## Rb2TiSe2S (P-1)
hybrid DFT (HSE06) results
calculated minimum direct energy gap: 2.22 eV

## rhombohedral Sr4Lu3F17 (R-3, no. 148)
hybrid DFT (HSE06) results
calculated minimum direct energy gap: 8.65 eV
calculated band gap including spin-orbit coupling: 8.63 eV
theoretical density: 6.22 g cm⁻³
E_hull (compound itself excluded from the hull): -14 meV/atom

## trigonal ordered Na0.8Li0.2F (P3m1, no. 156)
r2SCAN+U results
calculated minimum direct energy gap: 5.99 eV

## monoclinic NiCr2Se4 (C2/m, no. 12)
r2SCAN+rVV10 results
calculated minimum direct energy gap: 0.33 eV

## hexagonal AlF3 (P6322, no. 182)
hybrid DFT (HSE06) results
calculated minimum direct energy gap: 10.55 eV
experiment: AlF3 (R-3c): band gap 11.0 eV (approximate value)

## tetragonal Y2Zn2Se5 (P-4m2, no. 115)
r2SCAN+rVV10 results
calculated minimum direct energy gap: 0.54 eV

## tetragonal Zn3AlAs3 (I-4m2, no. 119)
r2SCAN+rVV10 results
calculated minimum direct energy gap: 0.71 eV

## triclinic AgAsSe3 (P-1, no. 2)
r2SCAN+rVV10 results
calculated minimum direct energy gap: 0.83 eV